Within DFT (PBEsol), InGaTe2 [I222] (+2.4% biaxial strain in the (001) plane, other dimensions held) is found to have a ⟨d$_{NN}$⟩ of 2.884 Å, a minimum first-shell coordination distance d$_{min}$ of In of 2.825 Å and a distance from indium to the furthest atom in its first coordination sphere of 3.549 Å.
LiNaO$_{4}$Ti$_{2}$ [No. 12] (+2% (001) biaxial strain, out-of-plane dimension fixed) was studied in DFT (PBEsol), where its ⟨d$_{NN}$⟩ equals 2.096 Å, its minimum first-shell coordination distance d$_{min}$ of O equals 2.035 Å and its distance from oxygen to the furthest atom in its first coordination sphere equals 2.314 Å.
cesium germanium iodide [No. 221] (in the CsSnI$_{3}$ lattice) was studied in DFT (PBEsol), where its ⟨d$_{NN}$⟩ equals 3.334 Å and its average of the 6 shortest interatomic distances from the Ge site equals 3.079 Å.
C$_{2}$Ge$_{2}$Si$_{3}$Sn [No. 8] (+2% uniaxial deformation along [100], cell otherwise fixed) was studied in DFT (PBE), where its ⟨d$_{NN}$⟩ equals 2.098 Å, its minimum first-shell coordination distance d$_{min}$ of Si equals 1.891 Å and its distance from silicon to the furthest atom in its first coordination sphere equals 2.084 Å.
Within DFT (PBE), Zr3Sn3N8 [R-3m] (on the lattice of Zr3Ge3N8) is found to have a ⟨d$_{NN}$⟩ of 2.039 Å and an average of the 6 shortest interatomic distances from the Sn site of 2.127 Å.
Within r2SCAN meta-GGA, Sb$_{2}$SrZn$_{2}$ [No. 164] (+3% uniaxial deformation along [11$\bar{2}$0], cell otherwise fixed) is found to have a ⟨d$_{NN}$⟩ of 2.846 Å, a minimum first-shell coordination distance d$_{min}$ of Zn of 2.716 Å and a distance from zinc to the furthest atom in its first coordination sphere of 2.794 Å.
B6P5N [Cm] (+3% shear strain between [100] and [010]) was studied in r2SCAN meta-GGA, where its ⟨d$_{NN}$⟩ equals 1.798 Å, its minimum first-shell coordination distance d$_{min}$ of B equals 1.629 Å and its distance from boron to the furthest atom in its first coordination sphere equals 1.933 Å.
ordered Hf$_{0.25}$Ti$_{1.75}$N [No. 44] ([010]–[001] shear strain: +0.75%) was studied in DFT (PBEsol), where its ⟨d$_{NN}$⟩ equals 2.059 Å, its minimum first-shell coordination distance d$_{min}$ of N equals 2.031 Å and its distance from nitrogen to the furthest atom in its first coordination sphere equals 2.166 Å.
Within DFT (PBE), AgCs$_{2}$F$_{6}$Ti [No. 225] (in the Rb$_{2}$AgTiF$_{6}$ lattice) is found to have a ⟨d$_{NN}$⟩ of 2.269 Å and an average of the 12 shortest interatomic distances from the Cs site of 3.155 Å.
Within DFT (PBEsol), C$_{6}$Nb$_{2}$TaTi$_{3}$ [No. 174] (in the V$_{3}$TaNb$_{2}$C$_{6}$ lattice) is found to have a ⟨d$_{NN}$⟩ of 2.112 Å and a mean distance between the Ti site and its first-shell neighbors of 2.117 Å.
Within DFT (PBEsol), VRuSi [F-43m] (on the lattice of VNiSi) is found to have a ⟨d$_{NN}$⟩ of 2.347 Å and an average of the 8 shortest interatomic distances from the Ru site of 2.347 Å.
β-Ga2Se3 [Cc] (-2.25% biaxial strain in the (001) plane, other dimensions held) was studied in DFT (PBEsol), where its ⟨d$_{NN}$⟩ equals 2.389 Å, its minimum first-shell coordination distance d$_{min}$ of Se equals 2.346 Å and its distance from selenium to the furthest atom in its first coordination sphere equals 2.462 Å.
Within DFT (PBEsol), cesium tin(IV) iodide double perovskite (+2% uniaxial deformation along [001], cell otherwise fixed) is found to have a ⟨d$_{NN}$⟩ of 3.143 Å, a minimum first-shell coordination distance d$_{min}$ of Sn of 2.873 Å and a distance from tin to the furthest atom in its first coordination sphere of 2.880 Å.
Within PBE+D3(BJ), a nanosheet of Mo$_{3}$SnTe$_{8}$ (under an in-plane biaxial strain of +2.4%) is found to have a ⟨d$_{NN}$⟩ of 2.784 Å, a height difference Δz between the highest and lowest atoms of 10.99 Å, a minimum first-shell coordination distance d$_{min}$ of Sn of 2.951 Å and a distance from tin to the furthest atom in its first coordination sphere of 3.587 Å.
Within DFT (PBEsol), MnSiV$_{2}$ [No. 225] (in the Mo$_{2}$MnSi lattice) (remark: doubtful) is found to have a ⟨d$_{NN}$⟩ of 2.598 Å and an average of the 8 shortest interatomic distances from the V site of 2.598 Å.
PdSnTi [No. 216] (in the HfPdSn lattice) was studied in DFT (PBEsol), where its ⟨d$_{NN}$⟩ equals 2.718 Å and its average of the 4 shortest interatomic distances from the Ti site equals 2.718 Å.
Within rVV10, AlAs$_{2}$B$_{3}$N$_{2}$ [No. 25] (in the AlB$_{3}$N$_{2}$P$_{2}$ lattice) (remark: doubtful: this method may have relaxed the cell to another structure than the given one) is found to have a ⟨d$_{NN}$⟩ of 1.623 Å and a mean distance between the As site and its first-shell neighbors of 1.890 Å.
GeN$_{2}$OSi [No. 8] (-1.5% (001) biaxial strain, out-of-plane dimension fixed) was studied in DFT (PBE), where its ⟨d$_{NN}$⟩ equals 1.707 Å, its minimum first-shell coordination distance d$_{min}$ of N equals 1.744 Å and its distance from nitrogen to the furthest atom in its first coordination sphere equals 1.852 Å.
Within DFT (PBEsol), ordered TiSi$_{0.5}$Ge$_{0.5}$ [No. 187] (-2.4% (0001) biaxial strain, out-of-plane dimension fixed) is found to have a ⟨d$_{NN}$⟩ of 2.529 Å, a minimum first-shell coordination distance d$_{min}$ of Ti of 2.518 Å and a distance from titanium to the furthest atom in its first coordination sphere of 2.562 Å.
SeTeZr [No. 187] (in the MoSeTe lattice) was studied in PBE+D3(BJ), where its ⟨d$_{NN}$⟩ equals 2.755 Å and its average of the 6 shortest interatomic distances from the Zr site equals 2.755 Å.
Within DFT (PBEsol), NbPSi [No. 129] (in the NbSiAs lattice) is found to have a ⟨d$_{NN}$⟩ of 2.588 Å and an average of the 9 shortest interatomic distances from the P site of 2.813 Å.
Within DFT (PBE), Bi$_{2}$CaO$_{6}$Sn [No. 148] (+1.5% (0001) biaxial strain, out-of-plane dimension fixed) is found to have a ⟨d$_{NN}$⟩ of 2.181 Å, a minimum first-shell coordination distance d$_{min}$ of O of 2.114 Å and a distance from oxygen to the furthest atom in its first coordination sphere of 2.551 Å.
Within DFT (PBE), CoFeNi [No. 107] (+2% (100) biaxial strain, out-of-plane dimension fixed) is found to have a ⟨d$_{NN}$⟩ of 2.490 Å, a minimum first-shell coordination distance d$_{min}$ of Fe of 2.490 Å and a distance from iron to the furthest atom in its first coordination sphere of 2.590 Å.
Cs2PbSe3 [C2/m] (on the lattice of Cs2SnSe3) was studied in r2SCAN meta-GGA, where its ⟨d$_{NN}$⟩ equals 2.925 Å and its average of the 4 shortest interatomic distances from the Pb site equals 2.637 Å.